Computed values

## HgAu<sub>5</sub>SbO<sub>6</sub> (space group P-31c)
SevenNet-0 (machine-learned potential) results
formation energy: -0.3 eV per atom

## BaSrTiNbO6 (space group F-43m)
SCAN results
remark: doubtful: it includes the strain energy of another functional's geometry
formation energy: -3.3 eV per atom

## 4H-SiC, relaxed from P63mc
r2SCAN results
remark: doubtful: it includes the strain energy of another functional's geometry
formation energy: -0.4 eV per atom
lab value: formation enthalpy -66.6 kJ/mol (4H)

## ordered CaTe<sub>0.75</sub>Se<sub>0.25</sub> (space group Pm-3m)
PBE results
formation energy: -1.7 eV per atom

## ZnPbSe<sub>2</sub> (space group P-6m2)
PBE results
remark: doubtful: it includes the strain energy of another functional's geometry
formation energy: -0.4 eV per atom

## PbGeI<sub>6</sub> (space group P312)
PBE+D3(BJ) results
formation energy: -0.6 eV per atom

## ordered Zr<sub>0.5</sub>Ti<sub>0.5</sub>N (space group P4/mmm)
LDA results
formation energy: -2.3 eV per atom

## ordered CoGe<sub>0.25</sub>Si<sub>0.75</sub> (space group R3)
LDA results
remark: doubtful: it includes the strain energy of another functional's geometry
formation energy: -0.6 eV per atom

## Sn<sub>2</sub>TiSiO<sub>8</sub> (space group C2/m)
MACE-MPA-0 (machine-learned potential) results
formation energy: -2.3 eV per atom

## Hg<sub>3</sub>Mg<sub>3</sub>S<sub>4</sub>Se<sub>2</sub> (space group Cm)
PBEsol results
formation energy: -0.7 eV per atom

## In4AlGa3N7As (space group Pm)
LDA results
remark: doubtful: it includes the strain energy of another functional's geometry
formation energy: -0.4 eV per atom

## Cu2TlS2 (space group I4/mmm)
SevenNet-0 (machine-learned potential) results
formation energy: -0.3 eV per atom